Computed values

According to transition-state theory on PBEsol, Ti/Hf(0001) (single adatom, B step, triangular microfacet) (remark: the same calculation in r2SCAN+rVV10 missed its lab check on barriers; functionals disagree on its spin) has a k_hop,down per path (T = 25 °C) of 1e-08 s⁻¹, a k_hop,down per path (T = 100 °C) of 0.00011 s⁻¹, a k_hop,down per path (T = 250 °C) of 4.9 s⁻¹ and a k_hop,down per path (T = 400 °C) of 1800 s⁻¹.

According to transition-state theory on RPBE with PBEsol's prefactor, a single Cu adatom at a close-packed step on vicinal Nb(110) (remark: the same calculation in r2SCAN+rVV10 missed its lab check on barriers; the slab's magnetism may be an artefact) has a k_hop,down per path (T = 25 °C) of 12000 s⁻¹, a k_hop,down per path (T = 100 °C) of 510000 s⁻¹, a k_hop,down per path (T = 250 °C) of 3.7e+07 s⁻¹ and a k_hop,down per path (T = 400 °C) of 4e+08 s⁻¹.

At the transition-state theory on RPBE with r2SCAN+rVV10's prefactor level, a single In adatom at a close-packed step of Au(100) (remark: the same calculation in r2SCAN+rVV10 missed its lab check on barriers) shows a k_hop,down per path (T = 25 °C) of 5.1e+06 s⁻¹, a k_hop,down per path (T = 100 °C) of 7.1e+07 s⁻¹, a k_hop,down per path (T = 250 °C) of 1.4e+09 s⁻¹ and a k_hop,down per path (T = 400 °C) of 7.6e+09 s⁻¹.

According to transition-state theory on RPBE with PBEsol's prefactor, Ag/Ti(0001) (single adatom, B step, triangular microfacet) (remark: the same calculation in r2SCAN+rVV10 missed its lab check on barriers) has a k_hop,down per path (T = 25 °C) of 280 s⁻¹, a k_hop,down per path (T = 100 °C) of 22000 s⁻¹, a k_hop,down per path (T = 250 °C) of 3.2e+06 s⁻¹ and a k_hop,down per path (T = 400 °C) of 5.1e+07 s⁻¹.

According to transition-state theory on PBEsol, a single Co adatom at a close-packed step on vicinal Ta(110) (remark: the same calculation in r2SCAN+rVV10 missed its lab check on barriers; functionals disagree on its spin) has a k_hop,down per path (T = 25 °C) of 3.4e-13 s⁻¹, a k_hop,down per path (T = 100 °C) of 3.4e-08 s⁻¹, a k_hop,down per path (T = 250 °C) of 0.017 s⁻¹ and a k_hop,down per path (T = 400 °C) of 25 s⁻¹.

At the transition-state theory on RPBE level, Au/Co(0001) (single adatom, B step, triangular microfacet) (remark: the same calculation in r2SCAN+rVV10 missed its lab check on barriers) shows a k_hop,down per path (T = 25 °C) of 1.6e+07 s⁻¹, a k_hop,down per path (T = 100 °C) of 1.4e+08 s⁻¹, a k_hop,down per path (T = 250 °C) of 1.7e+09 s⁻¹ and a k_hop,down per path (T = 400 °C) of 6.9e+09 s⁻¹.

According to transition-state theory on RPBE, a single In adatom at an A step (with a square microfacet) of Ni(111) (remark: the same calculation in r2SCAN+rVV10 missed its lab check on barriers) has a k_hop,down per path (T = 25 °C) of 2.1e+08 s⁻¹, a k_hop,down per path (T = 100 °C) of 1.1e+09 s⁻¹, a k_hop,down per path (T = 250 °C) of 6.5e+09 s⁻¹ and a k_hop,down per path (T = 400 °C) of 1.8e+10 s⁻¹.

At the transition-state theory on PBEsol with r2SCAN+rVV10's prefactor level, a single Rh adatom at a B step (with a triangular microfacet) of Ag(111) (remark: the same calculation in r2SCAN+rVV10 missed its lab check on barriers; the adatom is metastable, as it's lower once it enters or rearranges the surface) shows a k_hop,down per path (T = 25 °C) of 0.0016 s⁻¹, a k_hop,down per path (T = 100 °C) of 1.8 s⁻¹, a k_hop,down per path (T = 250 °C) of 5100 s⁻¹ and a k_hop,down per path (T = 400 °C) of 420000 s⁻¹.

At the transition-state theory on r2SCAN+rVV10 level, Sn/Ir(111) (single adatom, B step, triangular microfacet) (remark: this method missed its lab check on barriers; the program warned about an electronic state) shows a k_hop,down per path (T = 25 °C) of 110000 s⁻¹, a k_hop,down per path (T = 100 °C) of 2.9e+06 s⁻¹, a k_hop,down per path (T = 250 °C) of 1.3e+08 s⁻¹ and a k_hop,down per path (T = 400 °C) of 1e+09 s⁻¹.

At the transition-state theory on RPBE with r2SCAN+rVV10's prefactor level, Ag/Zn(0001) (single adatom, B step, triangular microfacet) (remark: the same calculation in r2SCAN+rVV10 missed its lab check on barriers; only a scale, as the barrier is under 3 kT) shows a k_hop,down per path (T = 25 °C) of 5e+11 s⁻¹, a k_hop,down per path (T = 100 °C) of 6.3e+11 s⁻¹, a k_hop,down per path (T = 250 °C) of 8.2e+11 s⁻¹ and a k_hop,down per path (T = 400 °C) of 9.4e+11 s⁻¹.

According to transition-state theory on PBEsol, a single Ag adatom at an A step (with a square microfacet) of Rh(111) (remark: the same calculation in r2SCAN+rVV10 missed its lab check on barriers) has a k_hop,down per path (T = 25 °C) of 400000 s⁻¹, a k_hop,down per path (T = 100 °C) of 8.3e+06 s⁻¹, a k_hop,down per path (T = 250 °C) of 2.6e+08 s⁻¹ and a k_hop,down per path (T = 400 °C) of 1.7e+09 s⁻¹.

According to transition-state theory on PBEsol, Fe/Ru(0001) (single adatom, B step, triangular microfacet) (remark: the same calculation in r2SCAN+rVV10 missed its lab check on barriers) has a k_hop,down per path (T = 25 °C) of 2.8 s⁻¹, a k_hop,down per path (T = 100 °C) of 710 s⁻¹, a k_hop,down per path (T = 250 °C) of 390000 s⁻¹ and a k_hop,down per path (T = 400 °C) of 1.3e+07 s⁻¹.

At the transition-state theory on PBEsol level, a single Zn adatom at a close-packed step of V(110) (remark: the same calculation in r2SCAN+rVV10 missed its lab check on barriers) shows a k_hop,down per path (T = 25 °C) of 4900 s⁻¹, a k_hop,down per path (T = 100 °C) of 270000 s⁻¹, a k_hop,down per path (T = 250 °C) of 2.6e+07 s⁻¹ and a k_hop,down per path (T = 400 °C) of 3.3e+08 s⁻¹.

At the transition-state theory on RPBE with PBEsol's prefactor level, Ru/Pd(111) (single adatom, B step, triangular microfacet) (remark: the same calculation in r2SCAN+rVV10 missed its lab check on barriers; the adatom is metastable, as it's lower once it enters or rearranges the surface; the slab's magnetism may be an artefact) shows a k_hop,down per path (T = 25 °C) of 970 s⁻¹, a k_hop,down per path (T = 100 °C) of 74000 s⁻¹, a k_hop,down per path (T = 250 °C) of 1e+07 s⁻¹ and a k_hop,down per path (T = 400 °C) of 1.6e+08 s⁻¹.

At the transition-state theory on RPBE with r2SCAN+rVV10's prefactor level, Hf/Al(111) (single adatom, B step, triangular microfacet) (remark: the same calculation in r2SCAN+rVV10 missed its lab check on barriers; the adatom is metastable, as it's lower once it enters or rearranges the surface) shows a k_hop,down per path (T = 25 °C) of 0.0041 s⁻¹, a k_hop,down per path (T = 100 °C) of 3.6 s⁻¹, a k_hop,down per path (T = 250 °C) of 7900 s⁻¹ and a k_hop,down per path (T = 400 °C) of 560000 s⁻¹.

According to transition-state theory on PBEsol with r2SCAN+rVV10's prefactor, a single Nb adatom at a close-packed step on vicinal Mo(110) (remark: the same calculation in r2SCAN+rVV10 missed its lab check on barriers) has a k_hop,down per path (T = 25 °C) of 2.2e-14 s⁻¹, a k_hop,down per path (T = 100 °C) of 3.8e-09 s⁻¹, a k_hop,down per path (T = 250 °C) of 0.0037 s⁻¹ and a k_hop,down per path (T = 400 °C) of 7.6 s⁻¹.

At the transition-state theory on RPBE with r2SCAN+rVV10's prefactor level, a single Nb adatom at an A step (with a square microfacet) of Cu(111) (remark: the same calculation in r2SCAN+rVV10 missed its lab check on barriers; the adatom is metastable, as it's lower once it enters or rearranges the surface) shows a k_hop,down per path (T = 25 °C) of 0.0048 s⁻¹, a k_hop,down per path (T = 100 °C) of 4.0 s⁻¹, a k_hop,down per path (T = 250 °C) of 8500 s⁻¹ and a k_hop,down per path (T = 400 °C) of 590000 s⁻¹.